Simulation summary

[r²SCAN] ordered TaW₂.₅Mo₂.₅ in C2/m, monoclinic: average Bader charge of Ta = 0.72 e, average Bader charge of W = -0.29 e, average Bader charge of Mo = 0.00 e
[r²SCAN] Ag5Al2 in C2/m: average Bader charge of Ag = -0.40 e, average Bader charge of Al = 0.99 e
[r2SCAN+rVV10] Fr₂Mg₂S₃ (francium magnesium sulfide) in C2/m, monoclinic: average Bader charge of Fr = 0.79 e, average Bader charge of Mg = 1.67 e, average Bader charge of S = -1.64 e
[r2SCAN+U] LiCuF₃ (lithium copper fluoride) in Cc, monoclinic: average Bader charge of Li = 0.92 e, average Bader charge of Cu = 1.44 e, average Bader charge of F = -0.79 e
[r²SCAN] intermetallic Ni₂RhCu in I4/mmm, tetragonal: average Bader charge of Ni = 0.10 e, average Bader charge of Rh = -0.31 e, average Bader charge of Cu = 0.11 e
[r²SCAN] CaAg₂Si₂ (calcium silver silicide) in P4/nmm, tetragonal: average Bader charge of Ca = 1.43 e, average Bader charge of Ag = -0.56 e, average Bader charge of Si = -0.16 e
[r²SCAN] K₂SnB₂O₆ in R-3m, rhombohedral: average Bader charge of K = 0.86 e, average Bader charge of Sn = 2.71 e, average Bader charge of B = 2.42 e, average Bader charge of O = -1.54 e
[r²SCAN] intermetallic YMn₆Co₆ in Immm, orthorhombic: average Bader charge of Y = 1.65 e, average Bader charge of Mn = 0.26 e, average Bader charge of Co = -0.53 e
[r²SCAN] intermetallic V₂WRu₃ in P4/mmm, tetragonal: average Bader charge of V = 1.13 e, average Bader charge of W = 0.59 e, average Bader charge of Ru = -0.95 e
[r²SCAN] Cr₅Te₂Se₆ in C2/m, monoclinic: average Bader charge of Cr = 1.17 e, average Bader charge of Te = -0.54 e, average Bader charge of Se = -0.80 e
[r²SCAN] intermetallic LaMgFeAl₂ in P4/mmm, tetragonal: average Bader charge of La = 1.15 e, average Bader charge of Mg = 1.34 e, average Bader charge of Fe = -3.82 e, average Bader charge of Al = 0.66 e
[r²SCAN] beta-CdP₂O₆: average Bader charge of Cd = 1.48 e, average Bader charge of P = 3.89 e, average Bader charge of O = -1.54 e